DFT results

| crystal | functional | remark | ΦBn [eV] |
|---|---|---|---|
| TiAl(101) [P4/mmm]/Bi2Se3O10(110) [C2/c] stack | r²SCAN+rVV10 with HSE06 band edges | this method failed a lab check: a barrier's change between two metals on one substrate | 1.37 |